First-principles data

With r2SCAN+D3(BJ)-ATM, we obtain for Sc2PdLi [Immm] an average volume per atom of 18.1 Å^3/atom.